crystal  symmetry  case  theory  result
ordered Ba0.25Sr0.75O  Pm-3m  +1% biaxial strain in the (001) plane  LDA+SOC  lowest zone-center optical phonon frequency (negative if imaginary) 53.42 cm^-1
GaN  -  +1% biaxial strain in the (10-10) plane  GFN1-xTB (tight binding)  lowest zone-center optical phonon frequency (negative if imaginary) 97.64 cm^-1
MoWSi  Pmmn  -  PBEsol  lowest zone-center optical phonon frequency (negative if imaginary) 124.8 cm^-1; electron-phonon coupling constant λ 0.405; electron mean free path at 300 K 7.443 nm
BeHgZn3S5  R3m  -  r2SCAN  lowest zone-center optical phonon frequency (negative if imaginary) 25.10 cm^-1; mean high-frequency relative permittivity 5.879; long-wavelength refractive index n∞ averaged over polarisation directions 2.425